At the DFT-PBE level, Al₃Ga₂InP₆ (P31m) shows a theoretical band gap of 1.55 eV. According to DFT (LDA), CdPbSeTe (R3m) (+0.8% [0001] uniaxial strain) has a softest optical mode frequency at q = 0 (negative if unstable) of 58.18 cm⁻¹. At the DFT-PBE level, Rb4SnS4 (P-43m) shows an effective mass of electrons of 0.42 m₀. According to DFT-r2SCAN, Cu₇InO₄ (C2/m) has an average volume per atom of 14.1 Å3/atom. At the MACE-MPA-0 (machine-learned potential) level, KMo₂O₄ (Fd3̄m) (remark: not the ground state; without LO-TO splitting) shows an ω_max(Γ) of 521 cm⁻¹. At the DFT-PBEsol level, a 2D sheet of MoSe₄V shows a theoretical band gap of 0.00 eV. At the optB88-vdW level, Ti3AlB2 (P63/mmc) shows a mean density of states in a window of roughly ±0.4 eV centred on E_F of 0.691 states/eV per atom. According to HSE06@PBE, Ge₃Hf₃N₈ (Pm) has a theoretical minimum direct band gap of 2.628 eV.